First-principles data

| compound | symmetry | theory | elastic Debye temperature θD [K] |
|---|---|---|---|
| Zr₂TaNbGe₂ | #71 | HISS | 386.3 |
| Pb3S2Se | Cmcm | GGA-PBEsol | 218.9 |
| MgAg2TiS4 | I-42m | GGA-PBEsol | 210.7 |
| HfAuAg2 | I4/mmm | GGA-PBEsol | 230.8 |
| RbBiIn₂Cl₆ | #146 | HSE | 77.67 |
| CuInSb | P3m1 | GGA-PBEsol | 167.1 |
| Ti₃Ge₂Si₄ | #21 | GGA-PBEsol | 641.5 |
| CsRbNaIrCl6 | F-43m | MACE-MPA-0+D3(BJ) (machine-learned potential) | 212.5 |
| BaAlGaO₄ | #1 | HSE | 392.2 |
| TaNb3AsP3 | Pmm2 | GGA-PBEsol | 492.6 |
| CaZrO₃ (calcium zirconate) | #63 | GGA-PBEsol | 541.6 |
| RbBaSrTlI₆ | #146 | GGA-PBEsol | 79.87 |
| ordered Ga₀.₅Al₀.₅Sb | #31 | PET-OMat-S (machine-learned potential) | 259.4 |
| LiYS2 | P-3m1 | GGA-PBEsol | 355.8 |
| LaRhH₆ | #166 | LDA | 467.4 |
| Zn4S2SeTe | I-4 | GGA-PBEsol | 290.2 |
| W₂IrRu | #123 | GGA-PBEsol | 410.6 |
| ordered Tl₂S₀.₅Se₀.₅ | #12 | rVV10 | 115.7 |
| TiW₂Sn | #40 | GGA-PBEsol | 354.9 |
| Zr₃Pd₄Bi₄ | #121 | GGA-PBEsol | 232.6 |
| MoPdZn₂ | #123 | GGA-PBEsol | 345.8 |
| LuZr₃ | #187 | HSE | 291.4 |
| SrIrRh | #74 | HSE | 284.9 |
| WPt₄ | #87 | GGA-PBEsol | 327.9 |